DFT results

LDA gives polar orthorhombic (Pca21) ZrO2 with Y on 6.25% of the cation sites and W on 3.12% of the cation sites (stress-free, one quasi-random Zr29Y2WO64 cell, uniform polarization reversal through the tetragonal structure) (remark: not checked against measurements) a ferroelectric switching barrier of 36.7 meV per formula unit, a relative energy of the reversed state (initial state = 0, dopants not redistributed) of -5.3 meV per formula unit and a half the switched polarization along c of 55.4 μC/cm2.
r²SCAN predicts that wurtzite GaN co-doped with Zn (25% of cation sites) and Mo (8.33% of cation sites) (stress-free, one Ga₃₂Zn₁₂Mo₄N₄₈ SQS, most favourable unconstrained ferroelectric reversal path identified in a cell of 48 f.u.) (remark: not checked against measurements; an electronic state is unsure; a structure has almost no gap, so the k-mesh may be too coarse) has a ferroelectric switching barrier of 94.1 meV per formula unit.
r²SCAN predicts that Ca/Nb co-substituted Pca2₁ ZrO₂ (Ca on 3.12% of cation sites, Nb on 6.25% of cation sites) (stress-free, one Zr₂₉Nb₂CaO₆₄ SQS, most favourable unconstrained ferroelectric reversal path identified in a cell of 32 f.u.) (remark: not checked against measurements) has a ferroelectric switching barrier of 29.3 meV per formula unit.
r²SCAN predicts that Y-substituted polar orthorhombic HfO₂ with Y on 6.25% of cation sites and 1.56% of the O sites vacant to compensate it ((111) film, -1% biaxial strain, Hf₃₀Y₂O₆₃ SQS cell, homogeneous polarization switching with polar and spacer layers interchanged) (remark: not checked against measurements) has a ferroelectric switching barrier of 66.0 meV per formula unit, a relative energy of the reversed state (initial state = 0, dopants not redistributed) of 17.3 meV per formula unit and a half the switched polarization along c of 49.7 μC/cm2.